First-principles data

Ba2AgGa4Ge3 (barium silver gallium germanide) [P-4m2], neutral antisite Ga on the Ge sublattice (5-fold site), 30-site supercell, all Δμ = 0 relative to the elemental phases by DFT-PBEsol -> ΔEf -0.1 eV